First-principles data

| Formula | Case | Method | Cobalt-nitrogen distance in the activated complex (bond being broken) [Å] | Absolute value of the transition-state imaginary frequency, frozen slab [cm-1] | Bader charge on the adsorbate in the transition state (net) [e] | ZPVE correction to the forward barrier height [eV] |
|---|---|---|---|---|---|---|
| reaction Co(iPr-dad)2* → Co(iPr-dad)* + iPr-dad* on Co/Si-terminated CoSi2(110) | iPr-dad: 1,4-diisopropyl-1,4-diazabutadiene | rev-vdW-DF2 | 2.42 | 42 | -1.06 | -0.05 |